First-principles data

Within r²SCAN, Heusler GaMnRu2 [Fm-3m, #225] is found to have a heat of formation of -0.34 eV/atom.
LaMnNi2 [R-3m] was studied in r²SCAN, where its heat of formation equals -0.23 eV/atom.
Within r2SCAN+rVV10, InSbSe [Pm, #6] is found to have a heat of formation of -0.41 eV/atom.
Within r2SCAN+rVV10, O5SnTi2 [P21/c, #14] is found to have a heat of formation of -2.88 eV/atom.
NiO4Sr2 [I4/mmm, #139] was studied in r²SCAN, where its heat of formation equals -2.19 eV/atom.
Within r2SCAN+U+rVV10, V2MoO7 [P-1] is found to have a heat of formation of -2.18 eV/atom.
Cu5Si2 [P4/mmm, #123] was studied in r²SCAN, where its heat of formation equals 0.05 eV/atom.
Ag2MgO2 [P-1, #2] was studied in r²SCAN, where its heat of formation equals -1.22 eV/atom.